Task: estimate the DFT-r2SCAN result for tetragonal Y$_5$Se$_4$S (space group I4/mmm, #139).
Answer: imaginary dielectric function ε$_2$ (interband only) at 0.5 eV 27, imaginary dielectric function ε$_2$ (interband only) at 0.75 eV 16, imaginary dielectric function ε$_2$ (interband only) at 1 eV 22, imaginary dielectric function ε$_2$ (interband only) at 1.25 eV 10, imaginary dielectric function ε$_2$ (interband only) at 1.5 eV 5.2 and imaginary dielectric function ε$_2$ (interband only) at 2 eV 2.8

Task: estimate the DFT-r2SCAN result for hexagonal TiAuAl (space group P6$_3$/mmc, #194).
Answer: density of states at the Fermi level with spin-orbit coupling 0.58 per eV per atom

Q: What does r²SCAN+rVV10 give for tetragonal BaAgBi$_2$ (space group P4/nmm, #129)?
A: The E$_f$ is -0.53 eV atom⁻¹.

Task: estimate the DFT-r2SCAN result for K2Mg2TeO6 (space group C2/m).
Answer: CBM effective mass 0.53 m_0

Task: estimate the r²SCAN+rVV10 shifted to the HSE06 gap result for ZnF2 (space group Cmce).
Answer: direct optical absorption onset E$_{onset}$ at 1 μm⁻¹ 7.27 eV, calculated E$_{onset}$ − E$_g$ 0.74 eV, direct optical absorption onset E$_{onset}$ at 10 μm⁻¹ 8.35 eV, optical absorption coefficient for vertical transitions at a wavelength of 589 nm 0.00 per μm and ideal solar conversion efficiency of a 0.5 micron thick PV cell without phonon-assisted absorption 0.0 %

Q: What does DFT-r2SCAN give for monoclinic thallous dihydrogen phosphate (space group P2$_1$/c, #14)?
A: The E$_f$ is -1.66 eV atom⁻¹.

Task: estimate the r²SCAN+rVV10 result for triclinic C$_6$H$_3$KN$_8$O$_9$ (space group P$\bar{1}$, #2).
Answer: O–H nearest-neighbor distance 0.97 angstrom, N–H nearest-neighbor distance 1.05 angstrom, O–N nearest-neighbor distance 1.22 angstrom, C–N nearest-neighbor distance 1.32 angstrom, N–N nearest-neighbor distance 1.33 angstrom and C–C nearest-neighbor distance 1.39 angstrom

Task: estimate the r²SCAN+U+rVV10 result for monoclinic CrO(AsO$_4$) (space group P2$_1$/c, #14).
Answer: bulk modulus 74 GPa

Task: estimate the r²SCAN+U result for trigonal MnSnF$_6$ (space group P312, #149).
Answer: E$_f$ -2.84 eV atom⁻¹

Task: estimate the DFT-r2SCAN result for monoclinic stannic pyrophosphate (space group P2$_1$/c, #14).
Answer: elastic shear modulus 40.0 GPa, E-modulus 93.0 GPa, ν 0.16, calculated density 3.57 g/cm^3, bulk modulus B 42.5 GPa and universal anisotropy index (5G_V/G$_R$ + K$_V$/K$_R$ − 6) 1.1

Task: estimate the DFT-r2SCAN result for orthorhombic TaNbIrPt (space group Pmmm, #47).
Answer: absolute value of the nuclear quadrupole coupling constant of niobium 8.40 MHz and frequency of the uppermost Nb NQR line 1.40 MHz

Task: estimate the r²SCAN+rVV10 result for monoclinic Ag(BF$_4$)$_2$ (space group C2/m, #12).
Answer: mean Bader atomic volume of silver 15.1 Å^3, mean Bader atomic volume of boron 1.0 Å^3 and mean Bader atomic volume of fluorine 13.2 Å^3

Q: What does DFT-r2SCAN give for monoclinic Na$_3$ScU$_2$N$_6$ (space group C2/m, #12)?
A: The average partial charge on sodium by Bader partitioning is 0.84 e, the average partial charge on scandium by Bader partitioning is 1.92 e, the average partial charge on uranium by Bader partitioning is 2.48 e and the average partial charge on nitrogen by Bader partitioning is -1.57 e.

Q: What does DFT-r2SCAN give for monoclinic Fe$_2$As$_3$P (space group Pm, #6)?
A: The elastic stiffness C46 is -2.4 GPa.

Task: estimate the r²SCAN with spin–orbit coupling result for rhombohedral BaCo(AsO$_4$)$_2$ (space group R$\bar{3}$, #148).
Answer: MAE density 0.0089 MJ/m³ and MAE 0.0087 meV per magnetic atom

Task: estimate the DFT-r2SCAN result for hexagonal VIrSi (space group P$\bar{6}$m2, #187).
Answer: number of 3d electrons per vanadium atom in filled states 3.9, V 3d-band center vs. E$_F$ (occupied states) -1.89 eV, number of 5d electrons per iridium atom in filled states 8.0, Ir 5d-band center vs. E$_F$ (occupied states) -3.72 eV, number of 3p electrons per silicon atom in filled states 2.9 and Si 3p-band center vs. E$_F$ (occupied states) -4.54 eV

Q: What does DFT-r2SCAN give for YNi4Sn (space group F-43m)?
A: The main component V$_{zz}$ of the EFG tensor at Y is 0.00 ×10²¹ V/m², the main component V$_{zz}$ of the EFG tensor at Ni is -4.65 ×10²¹ V/m², the η$_Q$(Ni) is 0.00, the absolute value of the nuclear quadrupole coupling constant of nickel is 18.2 MHz, the frequency of the uppermost Ni NQR line is 9.11 MHz and the main component V$_{zz}$ of the EFG tensor at Sn is 0.00 ×10²¹ V/m².

Q: What does DFT-r2SCAN give for Sc2Sn3Bi (space group I41/amd) (remark: metallic, and in good metals electrons carry most of the heat)?
A: The B/G ratio is 2.12, the v$_l$ is 3.83 km/s, the transverse sound velocity is 2.06 km/s, the average sound velocity is 2.30 km/s, the Debye temperature (Θ$_D$) is 235 K and the theoretical minimum κ$_L$ is 0.52 W/(m K).

Task: estimate the DFT-r2SCAN result for Cs2PbF5 (space group Immm).
Answer: mean Bader atomic volume of cesium 37.7 Å^3, mean Bader atomic volume of lead 17.4 Å^3 and mean Bader atomic volume of fluorine 18.4 Å^3

Q: What does DFT-r2SCAN give for rhombohedral La$_2$Rh$_2$Zn$_{15}$ (space group R$\bar{3}$m, #166)?
A: The resistivity × MFP, worst axis is 25.2 ×10⁻¹⁶ Ω m².

Task: estimate the r²SCAN+rVV10 result for triclinic La$_2$Ag$_5$Cl$_{12}$ (space group P$\bar{1}$, #2).
Answer: Ag 4d partial density of states at the Fermi level per eV per Ag atom 0.40, La 5d partial density of states at the Fermi level per eV per La atom 0.008, La 4f partial density of states at the Fermi level per eV per La atom 0.006 and Cl 3p partial density of states at the Fermi level per eV per Cl atom 0.21

Task: estimate the DFT-r2SCAN result for monoclinic cobalt diselenide (space group C2/m, #12).
Answer: E$_f$ -0.32 eV atom⁻¹
Experiment gives CoSe2 (Pa-3) a formation enthalpy of -92.5 kJ/mol (298.15 K, from cell measurements at 343 to 431 K, electrochemical cell).

Q: What does DFT-r2SCAN give for rhombohedral tristrontium dinitride (space group R$\bar{3}$, #148)?
A: The elastic stiffness C15 is 2.1 GPa.

Q: What does r²SCAN+rVV10 give for monoclinic Na$_3$TlPu$_2$Se$_6$ (space group C2/m, #12)?
A: The total magnetic moment per atom is 0.00 μ_B/atom.